| Formula | System | Method | Remark | Bader atomic charge of the W atom taking part in the reaction, at the transition state [e] | Bader atomic charge of the Mo atom taking part in the reaction, at the transition state [e] | Bader atomic charge of the Cl atom taking part in the reaction, at the transition state [e] |
|---|---|---|---|---|---|---|
| bare W(110) | reaction MoCl5 → MoCl4* + Cl* at a full inhibitor layer of methanethiol (bound by MeSH → CH3S* + ½ H2; 8.1 per nm²), less one molecule per cell,, 1.48 nm² cell | r2SCAN+rVV10 | the reference layer relaxed to a lower form | 0.33 | 1.65 | -0.66 |